{"compound": "beta-gallia", "system": "substitutional Ir on the Ga site, octahedral Ga site, neutral, 1e20 defects/cm³, axes b < c < a", "method": "PBEsol (partly with r2SCAN force constants) + T-matrix and Boltzmann transport", "remark": "the same calculation in r2SCAN missed its lab check", "a-axis phonon thermal conductivity at 300 K [W m-1 K-1]": 11.6, "b-axis lattice thermal conductivity κ_lat at 300 K [W m-1 K-1]": 19.2, "phonon thermal conductivity normal to the (001) plane at 300 K [W m-1 K-1]": 15.2}
{"compound": "3C-carborundum", "system": "substitutional Fe on the Si site, charge +2, 2 unpaired electrons, no free-carrier scattering, 1e20 defects/cm³", "method": "PBEsol (partly with r2SCAN force constants) + T-matrix and Boltzmann transport", "remark": "the same calculation in r2SCAN missed its lab check on dopants that give free carriers; the defect's scattering is probably a little low; leaves out scattering by the defect's spin or reorientation; may not be converged in the phonon mesh; from a small supercell, whose images affect the defect strongly", "lattice thermal conductivity at 300 K with defect scattering from force-constant changes only [W m-1 K-1]": 321}
{"compound": "alpha-gallium(III) nitride", "system": "substitutional Pt on the Ga site, charge -1, 2 unpaired electrons, no free-carrier scattering, 1e20 defects/cm³, averaged over directions", "method": "r2SCAN + T-matrix and Boltzmann transport", "remark": "this method missed its lab check on dopants that give free carriers; leaves out scattering by the defect's spin or reorientation", "κ_L (300 K, defect mass perturbation only) [W m-1 K-1]": 110}
{"compound": "wurtzite aluminium nitride", "system": "substitutional Ir on the Al site, charge -1, 3 unpaired electrons, no free-carrier scattering, averaged over directions", "method": "HSE06 (partly with r2SCAN force constants) + T-matrix and Boltzmann transport", "remark": "the same calculation in r2SCAN missed its lab check on dopants that give free carriers; the defect's scattering is probably a little low; leaves out scattering by the defect's spin or reorientation", "lattice thermal conductivity at 300 K for a defect concentration of 1 × 10¹⁷ cm⁻³ [W m-1 K-1]": 335, "k_L (300 K, defect conc. 1e18 cm⁻³) [W m-1 K-1]": 317, "κ_ph (T = 300 K, n_def = 1 × 10¹⁹ cm⁻³) [W m-1 K-1]": 255, "k_ph (300 K, defect conc. 1e20 cm⁻³) [W m-1 K-1]": 115, "lattice thermal conductivity κ_L (300 K, 1e21 defects/cm³) [W m-1 K-1]": 26.3}
{"compound": "zinc-blende gallium(III) antimonide", "space_group": "F-43m", "system": "substitutional Er on the Ga site, neutral, Er relaxed off the site, like an interstitial beside a vacancy, 1e20 defects/cm³", "method": "PBEsol (partly with r2SCAN force constants) + T-matrix and Boltzmann transport", "remark": "the same calculation in r2SCAN missed its lab check; from a small supercell, whose images affect the defect strongly; the host's gap nearly or wholly closes in this functional", "κ_L (300 K, defect mass perturbation only) [W m-1 K-1]": 19.3, "lattice thermal conductivity at 300 K with defect scattering from force-constant changes only [W m-1 K-1]": 9.76}
{"compound": "IGZO", "space_group": "R3m", "system": "substitutional Fe on the In site, ordered model, charge +1, 4 unpaired electrons, no free-carrier scattering, averaged over directions", "method": "HSE06 (partly with r2SCAN force constants) + T-matrix and Boltzmann transport", "remark": "the same calculation in r2SCAN missed its lab check on dopants that give free carriers; the defect's scattering is probably a little low; leaves out scattering by the defect's spin or reorientation; the change in the bonds probably reaches beyond the atoms calculated; the real, disordered material conducts heat much less well", "lattice thermal conductivity at 300 K for a defect concentration of 1 × 10¹⁷ cm⁻³ [W m-1 K-1]": 24.6, "k_L (300 K, defect conc. 1e18 cm⁻³) [W m-1 K-1]": 24.6, "κ_ph (T = 300 K, n_def = 1 × 10¹⁹ cm⁻³) [W m-1 K-1]": 24.1, "k_ph (300 K, defect conc. 1e20 cm⁻³) [W m-1 K-1]": 21.0, "lattice thermal conductivity κ_L (300 K, 1e21 defects/cm³) [W m-1 K-1]": 12.9}
{"compound": "diamond (carbon)", "system": "substitutional Mg impurity, neutral, 2 unpaired electrons", "method": "PBEsol (partly with r2SCAN force constants) + T-matrix and Boltzmann transport", "remark": "the same calculation in r2SCAN missed its lab check; leaves out scattering by the defect's spin or reorientation; rough, as its spin state depends on the k-points; sensitive to a small gap between the defect's levels", "lattice thermal conductivity at 300 K for a defect concentration of 1 × 10¹⁷ cm⁻³ [W m-1 K-1]": 2260, "k_L (300 K, defect conc. 1e18 cm⁻³) [W m-1 K-1]": 1950, "κ_ph (T = 300 K, n_def = 1 × 10¹⁹ cm⁻³) [W m-1 K-1]": 1060, "k_ph (300 K, defect conc. 1e20 cm⁻³) [W m-1 K-1]": 290}